First-principles data

LiScO2 (I41/amd), interstitial H by r2SCAN → ΔV_rel(H_i) -0.2 Å³, change in total magnetic moment of the cell on adding one H atom 0.00 μ_B
NdIrGe2 (Immm), (001) surface by r2SCAN (remark: on (001), nearest to Ge and Nd) → r2SCAN dissociative adsorption energy of CH4 (adjacent fragments) 0.20 eV
1:1:1 Cl/F/H-terminated diamond (111) surface (ε = +1.5%) by our DFT code (LDA) → grafting energy E_graft 0.732 eV per site, IP 6.27 eV, electron affinity 2.25 eV
PaAlSi2 (P-3m1) by r2SCAN → theoretical energy band gap 0.00 eV
RaRh4Ge3 (P4/mmm) by r2SCAN → E_surf for the lowest-energy termination of the most easily formed face 0.72 J/m^2, Φ (lowest-energy face, lowest-energy termination) 2.37 eV
cubic perovskite YRh3B by r2SCAN+rVV10 → E_form -0.82 eV/atom
Hf2Nb2C3 (P4/mmm) by r2SCAN → E_form -0.68 eV/atom
Si, doped with 10^20.2 cm⁻³ Al, grown at 690 °C by VASP (PBEsol with hybrid band edges) → decimal logarithm of the hole number density per cubic centimetre 19.78, log₁₀ solid solubility (cm⁻³) 18.17, dopant supersaturation 0.637 eV